DFT results

We ran PBEsol on a film, in (100) orientation, of nickel disulphide (~9 Å thick, outermost S replaced by Te) and found that its DOS near E_F (about ±0.2 eV) is 0.664 states/eV per atom.
We ran SG4 on a film, in (10-10) orientation, of GaY₆As₂ (~14 Å thick, indexed on the ordered crystal's axes, outermost Y replaced by La) and found that its DOS near E_F (about ±0.2 eV) is 1.363 states/eV per atom.
When the (010) surface of Ba6PdAg5 (space group Cmmm) (16.7 Å film) is calculated with r²SCAN, the DOS near E_F (about ±0.2 eV) is 0.898 states/eV per atom.
We ran HSE06 on a (101)-oriented ordered Ta₂Ge₀.₅Si₀.₅ surface (space group P4/mcc) (3.9 Å thick layer) and found that its DOS near E_F (about ±0.2 eV) is 0.574 states/eV per atom.
When a (100)-oriented CuMoTi₆ surface (space group I4/mmm) (4.3 Å thick layer) is calculated with r²SCAN, the DOS near E_F (about ±0.2 eV) is 1.244 states/eV per atom.
We ran LDA on a (100)-oriented NiTi₂As surface (space group P2₁/m) (9.3 Å thick layer) and found that its DOS near E_F (about ±0.2 eV) is 1.002 states/eV per atom.
When the (110) surface of Nb4VIr5 (space group P4/mmm) (8.0 Å film) is calculated with HSE12, the DOS near E_F (about ±0.2 eV) is 0.689 states/eV per atom.
When a (100)-oriented IrTaCa surface (space group P4/nmm) (11.1 Å thick layer) is calculated with PBEsol, the DOS near E_F (about ±0.2 eV) is 0.941 states/eV per atom.
We ran PBEsol on a film, in (001) orientation, of Rh₂CoTe₄ (~12 Å thick, indexed on the ordered crystal's axes, outermost Te replaced by S) and found that its DOS near E_F (about ±0.2 eV) is 0.756 states/eV per atom.
We ran LDA on a (11-20)-oriented GaZnAg surface (space group P3m1) (7.3 Å thick layer) and found that its DOS near E_F (about ±0.2 eV) is 0.395 states/eV per atom.
When a (100)-oriented Pt₂LaMg₂ surface (space group I4/mmm) (10.2 Å thick layer) is calculated with PBEsol (remark: doubtful), the DOS near E_F (about ±0.2 eV) is 0.380 states/eV per atom.
When a freestanding sheet of AlB₇N₄P₄ (space group Cm) (layer number N = 1) is calculated with OFR2, the DOS near E_F (about ±0.2 eV) is 0.054 states/eV per atom.